{"compound": "Ag₆Zn₆Sn", "space_group": "C2/m, #12", "system": "neutral B interstitial, cell size N_atoms = 26", "method": "r2SCAN meta-GGA", "maximum change in position of a host atom [angstrom]": 0.623}
{"compound": "Cu₆GaGe", "space_group": "Pmm2, #25", "method": "optB88-vdW", "remark": "doubtful: it includes the strain energy of another functional's geometry", "mixing energy relative to Cu₃Ge and Cu₃Ga in the Pmmn structure [meV atom⁻¹]": 2.569}
{"compound": "SrNiCu₂", "space_group": "R3m, #160", "system": "(112̄0) facet, d_slab = 6.2 Å", "method": "r2SCAN meta-GGA", "calculated bandgap energy [eV]": 0.00}
{"compound": "ScAgGa", "space_group": "P31m, #157", "system": "neutral Ga vacancy, cell size N_atoms = 27", "method": "r2SCAN meta-GGA", "average outward displacement of the defect's nearest neighbors [angstrom]": -0.054, "maximum change in position of a host atom [angstrom]": 0.265}
{"compound": "alpha-TeO2", "space_group": "P41212", "method": "SevenNet-l3i5 (machine-learned potential)", "formation enthalpy [eV per atom]": -1.02, "observed": "formation enthalpy = -77.58 kcal/mol (291 K)"}
{"compound": "In₆AlP₅Sb₂", "space_group": "R3m, #160", "system": "neutral P vacancy (site 5 of 5), cell size N_atoms = 42", "method": "r2SCAN meta-GGA", "remark": "doubtful", "total spin magnetic moment of the cell [μB]": 0.375, "largest atomic spin magnetic moment [μB]": 0.026}
{"compound": "Ru6CoAg", "space_group": "P4/mmm", "system": "Zn substituting for Ag, 1 in 4", "method": "r2SCAN meta-GGA", "D(E) averaged from about 0.4 eV below to about 0.4 eV above EF [states/eV per atom]": 1.237}
{"compound": "alpha-dicobalt silicide", "method": "PBEsol+DMFT", "max. long-lived d moment (PM state) [μB]": 0.286, "largest equal-time local magnetic moment of any d shell [μB]": 1.407}
{"compound": "CuSnBiTe₃", "space_group": "P2₁/m, #11", "system": "(010) facet, d_slab = 8.5 Å", "method": "DFT (PBEsol)", "calculated bandgap energy [eV]": 0.73}
{"compound": "C54-titanium disilicide", "method": "TPSS", "D(E) averaged from about 0.4 eV below to about 0.4 eV above EF [states/eV per atom]": 0.363}
{"compound": "Zr₂N", "space_group": "I4₁/amd, #141", "system": "(001) facet, d_slab = 11.9 Å", "method": "r2SCAN+rVV10", "calculated bandgap energy [eV]": 0.00}
{"compound": "Ba₂MgSO₆", "space_group": "Fm3̄m, #225", "system": "(110) facet, d_slab = 8.2 Å", "method": "optB88-vdW", "calculated lowest direct band-gap energy E_dir [eV]": 1.136}
{"compound": "TiCl₂ (titanium(II) chloride)", "system": "2D sheet", "method": "PBEsol+DMFT", "max. long-lived d moment (PM state) [μB]": 0.053, "largest equal-time local magnetic moment of any d shell [μB]": 1.557}
{"compound": "LaPbO₂Cl", "space_group": "P2₁/m, #11", "system": "(010) facet, d_slab = 8.2 Å", "method": "HSE12", "conduction band minimum below the vacuum level [eV]": 1.46}
{"compound": "Tl₂PtCl₅Br", "space_group": "I4mm, #107", "system": "(100) facet, d_slab = 6.9 Å", "method": "HISS", "calculated bandgap energy [eV]": 3.50}
{"compound": "BaRhPdBi₂", "space_group": "P2₁/m, #11", "method": "SevenNet-0 (machine-learned potential)", "bulk modulus K [GPa]": 71}
{"compound": "LaZn2In", "space_group": "Pmma", "system": "(001) surface, 23.0 Å film", "method": "DFT-LDA", "WF [eV]": 3.73}
{"compound": "ordered Zr₀.₅Ti₀.₅NiGe", "space_group": "P4̄m2, #115", "method": "HSE06 hybrid DFT", "calculated bandgap energy [eV]": 0.81}
{"compound": "Sr₃PdCu", "system": "(010) slab, approximately 8 Å thick, indexed in the ordered unit cell, with Na on the outermost Sr sites", "method": "optB88-vdW", "D(E) averaged from about 0.2 eV below to about 0.2 eV above EF [states/eV per atom]": 0.507}
{"compound": "Hf₃P", "space_group": "Cmcm, #63", "system": "(010) facet, d_slab = 15.4 Å", "method": "DFT (PBEsol)", "D(E) averaged from about 0.2 eV below to about 0.2 eV above EF [states/eV per atom]": 0.915}
{"compound": "Zr₆CoSi₂", "space_group": "P31m, #157", "method": "r2SCAN meta-GGA", "lattice parameter a [angstrom]": 7.548, "lattice parameter c [angstrom]": 3.498}
{"compound": "WTiMo₂S₈", "space_group": "P3m1, #156", "system": "Cr-on-Mo substitution (site 1 of 2), 1 out of 6", "method": "DFT (PBEsol)", "D(E) averaged from about 0.4 eV below to about 0.4 eV above EF [states/eV per atom]": 0.140}
{"compound": "ordered W₀.₇₅Mo₀.₂₅Se₂", "space_group": "P6̄m2, #187", "system": "Sb-on-Se substitution (site 4 of 4), 1 out of 24", "method": "DFT-LDA", "remark": "doubtful: it includes the strain energy of another functional's geometry", "substitution energy E_sub [eV]": 2.26}
{"compound": "CsRb3Cu2As2", "space_group": "Pm", "system": "neutral Rb vacancy (next to 4 As, 2 Cs, 4 Cu and 5 Rb), 32-atom cell", "method": "DFT-LDA", "remark": "doubtful: the moment doesn't fit the electron count, so bands are partly filled on this k-mesh", "total spin magnetic moment of the cell [μB]": 0.887, "largest atomic spin magnetic moment [μB]": 0.134}
{"compound": "Ga2Al3N5", "space_group": "C2/m", "system": "(100) surface, 9.8 Å film", "method": "DFT (PBEsol)", "IP [eV]": 4.72}
{"compound": "YSc₂N₃", "space_group": "Pmmn, #59", "system": "C-on-N substitution (next to 4 Sc and 2 Y), 2.78% C doping", "method": "DFT (PBEsol)", "remark": "doubtful", "total spin magnetic moment of the cell [μB]": 0.439, "largest atomic spin magnetic moment [μB]": 0.129}
{"compound": "Hf₄PtSe₆Te₄", "space_group": "P3m1, #156", "method": "r2SCAN+D3(BJ)", "D(E) averaged from about 0.4 eV below to about 0.4 eV above EF [states/eV per atom]": 0.154}
{"compound": "La5PSb4", "space_group": "I4/mmm", "method": "r2SCAN meta-GGA", "lattice parameter a [angstrom]": 4.583, "lattice parameter c [angstrom]": 32.28, "ρ [g/cc]": 5.939, "average nearest-neighbor distance ⟨dNN⟩ [angstrom]": 3.165, "shortest interatomic distance [angstrom]": 3.039}
{"compound": "stannite Cu₂CdSnTe₄", "system": "Ni-on-Cu substitution, 1 out of 8", "method": "r2SCAN meta-GGA", "remark": "doubtful: the moment doesn't fit the electron count, so bands are partly filled on this k-mesh", "total spin magnetic moment of the cell [μB]": 0.778, "largest atomic spin magnetic moment [μB]": 0.567}
{"compound": "B19 WIr", "system": "(001) facet, d_slab = 9.6 Å", "method": "LDA (VWN)", "remark": "doubtful: it includes the strain energy of another functional's geometry", "surface energy per unit area [J/m2]": 3.02}
{"compound": "Hf₃Pd₅", "space_group": "P4/mmm, #123", "system": "(110) facet, d_slab = 12.0 Å", "method": "r2SCAN+D3(BJ)-ATM", "remark": "doubtful: it includes the strain energy of another functional's geometry", "surface energy per unit area [J/m2]": 1.86}
{"compound": "Cs₂CdI₄ (caesium tetraiodocadmate)", "space_group": "P2₁/m, #11", "system": "Ga-on-Cd substitution, 1 out of 4", "method": "DFT (PBEsol)", "total spin magnetic moment of the cell [μB]": 1, "largest atomic spin magnetic moment [μB]": 0.273}